Computed values

Formula	System	Functional	Remark	Result
the gas-phase oxidative addition Ru(C2H5)Cp(CO) + CH3CH2I → Ru(C2H5)2CpI(CO)	-	ωB97X-D3(BJ)	-	C-I distance (broken bond, in the product) 3.10 Å; C-I Mayer bond order (broken bond, in the product) 0.03; Ru-C distance (new bond in the product) 2.20 Å; Ru-C Mayer bond order (new bond in the product) 0.83; Ru-I distance (new bond in the product) 2.67 Å; Ru-I Mayer bond order (new bond in the product) 0.89
first-order saddle point along the gas-phase oxidative-addition pathway from Ni(CO)3 + CH3CH2I to Ni(C2H5)I(CO)3	reaction path with spin multiplicity 1	ωB97X-D3(BJ)	-	C-I distance (breaking bond) 2.55 Å; C-I Mayer bond order (breaking bond) 0.58; Ni-C distance (forming bond) 2.41 Å; Ni-C Mayer bond order (forming bond) 0.37; Ni-I distance (forming bond) 2.54 Å; Ni-I Mayer bond order (forming bond) 0.58
gas-phase oxidative addition CoCp(CO) + CH3CH2I → Co(C2H5)CpI(CO)	-	ωB97X-D3(BJ)	-	C-I distance (broken bond, in the product) 3.23 Å; C-I Mayer bond order (broken bond, in the product) 0.00; Co-C distance (new bond in the product) 1.99 Å; Co-C Mayer bond order (new bond in the product) 0.93; Co-I distance (new bond in the product) 2.51 Å; Co-I Mayer bond order (new bond in the product) 0.98
the transition state of the gas-phase oxidative addition CoCp(CO) + CH3CH2I → Co(C2H5)CpI(CO)	singlet path	ωB97X-D3(BJ)	spin-contaminated	C-I distance (breaking bond) 2.41 Å; C-I Mayer bond order (breaking bond) 0.63; Co-C distance (forming bond) 2.40 Å; Co-C Mayer bond order (forming bond) 0.35; Co-I distance (forming bond) 2.52 Å; Co-I Mayer bond order (forming bond) 0.66